Simulation summary

Compound & Symmetry & Method & Remark & Energy relative to the composition-weighted average of Pd3Sn and La3Sn in their Pm-3m forms [meV per atom] \\
\hline
tetragonal La2PdSn & P4/mmm & LAK & doubtful: it includes the strain energy of another functional's geometry & -217.8 \\